Calculated properties

Crystal & System & Functional & Remark & Result \\
\hline
4H-SiC & Cl_C-N_C pair, 4H polytype, charge -1, spin 1/2, on the hexagonal site of C and the hexagonal site of C, about C1 symmetry, nucleus: Si with 4 C at 1.88 to 1.89 Å, 2.68 Å from the atom with the most spin & DD-PBE0 on HSE06 geometries & rough, as it's sensitive to the k-mesh; the isotropic part lacks core polarization & ²⁹Si Fermi contact term -31.0 MHz; A_dip(²⁹Si) (A∥ = A_iso + 2A_dip) -1.49 MHz \\
baddeleyite-type HfO2 & W_Hf-V_Hf pair, charge -3, spin 1/2, about C1 symmetry, nucleus: W with 7 O at 1.81 to 2.31 Å, part of the defect and with the most spin & HSE06 & transition-metal guests' couplings missed their lab check; the orbital term is left out, and may be large; the isotropic part lacks core polarization; in a test radical the isotropic part was over 25% off the all-electron value & ¹⁸³W anisotropic HFCC (A∥ − A_iso)/2 -33.5 MHz \\
reaction CH3OH* → CH3* + OH* on Ru(0001) precovered with 1.3 dmpd per nm² & 1.59 nm² cell, dmpd: 2,4-dimethylpentadienyl & r2SCAN+rVV10//rev-vdW-DF2 & not checked against measurements & reaction energy with each species adsorbed separately -0.87 eV \\
the reaction Zr(MeCp)(CH3)* → Zr(CH3)* + (MeCp)* on Al-terminated D023-ZrAl3(110) & - & r2SCAN+rVV10//rev-vdW-DF2 & the same calculation in rev-vdW-DF2 missed its lab check & barrier height from the adsorbed reactant to the transition state 2.63 eV \\